First-principles data

formula; symmetry; case; theory; remark; result; experiment
BaNiGa3; I4mm; -; SevenNet-l3i5 (machine-learned potential); -; lowest optical phonon frequency at Γ (imaginary shown as negative) 78.81 cm^-1; -
Be1 Hg2 Te3; Cmc21, orthorhombic; (100) slab, 19.6 Å thin film; DFT (r2SCAN); -; EA 3.97 eV; -
Pb4 S1 Se1 Te2; C2/m, monoclinic; -; DFT-PBEsol; -; Debye temperature from elastic constants 198.2 K; -
Ag2 Au6 Zn3; C2/m, monoclinic; (001) slab, 10.3 Å thin film; DFT (r2SCAN); -; surface energy γ 1.20 J/m^2; -
Nb5Si4; P63/mcm; Pb substituting for Si (8-fold site), 1 in 16; PET-OMat-S (machine-learned potential); -; energy of substitution 3.95 eV; -
Cu2 Zn3; Fdd2, orthorhombic; -; hybrid DFT (HSE06); -; near-Fermi-level density of states (DOS, window half-width ≈ 0.2 eV) 0.181 states/eV per atom; -
Co5 Ni6 Pt1; Pm, monoclinic; -; DFT (r2SCAN); -; E_form -0.01 eV/atom; -
CuIn5S4Se4; P-42m; neutral Se vacancy, 28-atom cell; hybrid DFT (HSE06); -; "theoretical maximum gap around the Fermi energy 1.385 eV; theoretical electronic gap between occupied and empty levels 1.385 eV"; CuIn5S4Se4 (phase not stated): band gap 1.3 eV (film, spray pyrolysis)
Nb1 S1; P3m1, trigonal; point defect Ce_Nb, 1/18 substitution; optPBE-vdW; doubtful: it includes the strain energy of another functional's geometry; energy of substitution -0.63 eV; -
Nb1 Pd1 Zr2; P4/mmm, tetragonal; -; DFT-PBEsol; -; "c13 109.1 GPa; c33 186.2 GPa; c44 58.95 GPa; ν_VRH 0.359; polycrystalline longitudinal sound velocity 4.864 km/s; speed of sound (shear waves, polycrystal) 2.281 km/s"; -
Mo1 Si2 Zr2; P4/mbm, tetragonal; -; PBEsol+DMFT; -; "maximum PM-phase persistent d-shell moment 0.104 Bohr magnetons; maximum equal-time d-shell moment 1.747 Bohr magnetons; QP mass enhancement 1.062"; -
Co1 Ir3; Imm2, orthorhombic; (100) slab, 6.7 Å thin film; HSE12s; -; "near-Fermi-level density of states (DOS, window half-width ≈ 0.2 eV) 0.417 states/eV per atom; degree of spin polarisation around EF -17.32 %; maximum spin magnetic moment on a single atom 2.636 Bohr magnetons"; -
CdZn3S2Se2; Amm2; -; PBEsol+D3(BJ); doubtful: it includes the strain energy of another functional's geometry; E_form -0.60 eV/atom; -
Ag3 Cu1 S8 Si2 Zn2; C2, monoclinic; -; hybrid DFT (HSE06); -; "D_calc 4.240 g/cm^3; mean nearest-neighbor separation 2.253 Å; unit-cell edge length a 7.979 Å; unit-cell edge length b 10.21 Å; c-axis lattice parameter 7.984 Å; conventional unit cell angle β 90.10 °"; -
In3 Se4; C2/m, monoclinic; (110) slab, 7.6 Å thin film; DFT (r2SCAN); -; near-Fermi-level density of states (DOS, window half-width ≈ 0.2 eV) 0.300 states/eV per atom; -
Ge1 Mn2 Se4; I-42m, tetragonal; (101) slab, 15.2 Å thin film; DFT (r2SCAN); not the ground state; net spin moment 1.43 Bohr magnetons per atom; -